Computed values

## Rb4AuI2Cl [P2/m], Se-on-Cl substitution, on 1 of 4 sublattice sites
DFT-PBEsol results
calculated width of the largest electronic gap close to EF: 2.798 eV
calculated gap between the highest occupied and lowest unoccupied levels: 0.197 eV